DFT results

Crystal & Symmetry & System & Functional & Lattice contribution to the thermal conductivity [W m⁻¹ K⁻¹] & Monoisotopic lattice thermal conductivity [W m⁻¹ K⁻¹] & κph with boundary scattering for 100 nm grains [W m⁻¹ K⁻¹] & Phonon thermal diffusivity [mm²/s] & Constant-volume heat capacity [MJ/(m³ K)] & Anharmonic linewidth/frequency (heat-capacity-weighted, %) \\
\hline
monoclinic Sr2Mn2SnO8 & C2/m & at 300 K & r2SCAN+U & 11 & 11 & 6.5 & 4.7 & 2.37 & 1.1 \\